| Formula | Space group | Case | Theory | Remark | Result |
|---|---|---|---|---|---|
| scheelite-type cesium pertechnetate(001) surface | - | 7.0-Å-thick slab | HSE06 hybrid DFT | - | calculated band gap E_g 5.4 eV |
| PtIr2Co3Ti2 | C2/m, No. 12 | - | DFT (PBEsol) | - | volume 13 A^3/atom |
| Al4NiYGe2(11-20) surface | R-3m, No. 166 | 8.1-Å-thick slab | DFT (PBEsol) | - | calculated band gap E_g 0.0 eV |
| YRb2CsI6 | R3, No. 146 | Se_{I} (site 1 of 2), 1 out of 18 | RS-DDH | - | calculated E_LUMO − E_HOMO 3.284 eV; cell spin magnetic moment 1 μB; largest on-site spin moment 0.571 μB |
| Zn2Ni3Ti(10-10) surface | P-3m1, No. 164 | 3.5-Å-thick slab | r2SCAN meta-GGA | - | density of states N(E) averaged over approximately E_F ± 0.2 eV 0.501 states/eV per atom |
| Pd3RhSc4(110) surface | P4/mmm, No. 123 | 11.3-Å-thick slab | HSE06 hybrid DFT | - | work function 3.7 eV |
| MoNb | Pm-3m, No. 221 | Hf_{Nb}, 12.5% Hf-doped | vdW-DF-C09 | - | density of states N(E) averaged over approximately E_F ± 0.4 eV 0.807 states/eV per atom |
| InAg2Y3 | P4/mmm, No. 123 | - | r2SCAN+SOC | - | density of states N(E) averaged over approximately E_F ± 0.2 eV 0.640 states/eV per atom |
| alpha-chromium | - | Ga_{Cr}, 1 out of 32 | r2SCAN meta-GGA | - | density of states N(E) averaged over approximately E_F ± 0.4 eV 0.642 states/eV per atom |
| Co8Mn3Si5 | Pm-3m, No. 221 | - | DFT (PBEsol) | - | density of states N(E) averaged over approximately E_F ± 0.4 eV 0.416 states/eV per atom; spin polarization near E_F 14.85 %; largest on-site spin moment 3.034 μB |
| Ga2HfY2(100) surface | P4/mbm, No. 127 | 10.9-Å-thick slab | HSE12s | - | work function 3.1 eV |
| Pt2SnS2Se4 | C2/m, No. 12 | free-standing 2D crystal, number of layers: 1 | rVV10 | - | calculated lowest direct bandgap 1.675 eV |
| ZnCuBa2O4 | P4/mmm, No. 123 | - | HSE06 hybrid DFT | - | density of states N(E) averaged over approximately E_F ± 0.4 eV 0.076 states/eV per atom |
| InAg3Mg2 | Cmmm, No. 65 | H_{i}^0, calculated in a cell of 36 atoms | r2SCAN-L | - | density of states N(E) averaged over approximately E_F ± 0.4 eV 0.216 states/eV per atom |
| Bi2SnHg | Fm-3m, No. 225 | - | HISS+SOC | - | calculated band gap E_g 0.0 eV |
| L21 SnNi2Hf | - | W_{Hf}, 1 out of 8 | PET-MAD-S 1.6 (machine-learned potential) | - | substitution energy E_sub 3.0 eV |
| Zr3Sc6SO2 | C2/m, No. 12 | - | DFT (PBEsol) | - | density of states N(E) averaged over approximately E_F ± 0.4 eV 0.956 states/eV per atom; Voigt–Reuss–Hill shear modulus 33.93 GPa; VRH Young's modulus 90.43 GPa; Γ-point frequency of the computational cell's topmost phonon branch 454.7 1/cm; mixing energy relative to Sc2ZrO and Sc2ZrS in the Cmmm structure 30.65 meV/atom; Poisson's ratio (Voigt–Reuss–Hill average) 0.333 |
| Ni4HfMg | F-43m, No. 216 | Vac_{Ni}^0, calculated in a cell of 24 atoms | r2SCAN meta-GGA | - | average nearest-neighbor outward relaxation at the defect site -0.038 Å; displacement d_max of the most displaced host atom 0.044 Å |
| W3Ta2Ti | P4/mmm, No. 123 | Mo_{Ta}, 1 out of 8 | r2SCAN meta-GGA | - | substitution energy E_sub -0.1 eV |
| Bi2SnBa2(100) surface | Cmc2_1, No. 36 | 9.4-Å-thick slab | PET-MAD-S 1.6 (machine-learned potential) | - | E_surf 0.5 J m-2 |
| PtSeTe | P21/m | (010) surface, 7.8 Å film | mBEEF | - | calculated band gap E_g 0.0 eV |
| ordered Al0.75Ga0.25Sb | P-43m, No. 215 | - | PET-MAD-S 1.6 (machine-learned potential) | - | K_0 50 GPa |
| Au2Sb | P6_3/mmc, No. 194 | Si_{Sb}, 1 out of 8 | PBEsol+D3(BJ) | doubtful: it includes the strain energy of another functional's geometry | substitution energy E_sub 0.1 eV |
| CuPtFe | Imm2, No. 44 | Vac_{Pt}^0, calculated in a cell of 27 atoms | r2SCAN meta-GGA | - | density of states N(E) averaged over approximately E_F ± 0.4 eV 0.496 states/eV per atom; spin polarization near E_F -43.36 %; cell spin magnetic moment 31.34 μB; largest on-site spin moment 3.299 μB |